DFT results

Task: estimate the HSE06 hybrid DFT result for V_Si near the interface of SiO2 on the polar faces of 4H-SiC (3.2 Å into the 4H-SiC from its (0001) silicon-face interface with SiO2 (interface 1)) (remark: one site in one model; this method missed its lab check).
Answer: E_t − E_v (-1/-2), 4H-SiC 2.12 eV and E_t − E_v (-2/-3), 4H-SiC 2.75 eV